First-principles data

Crystal; Space group; Method; Remark; Formation energy [eV/atom]
Lu5Ru4In; P4/mmm; PET-OMat-S (machine-learned potential); -; -0.49
MgNi4Ga3; R-3m; r2SCAN; -; -0.37
VCrCo₆; P6̄m2; PBEsol; -; -0.10
Ti₂Hf₂O₇; C2/m; r2SCAN; -; -3.34
HfGeO₄; I4̄m2; HSE06; doubtful: it includes the strain energy of another functional's geometry; -2.64
C₁₀H₅ClO₃; P1̄; r2SCAN+D3(BJ); -; -0.28
Na₂Bi₂O₂SSe; P4mm; rev-vdW-DF2; -; -1.04
V2Sn2S7Se; P3m1; r2SCAN+rVV10; -; -0.76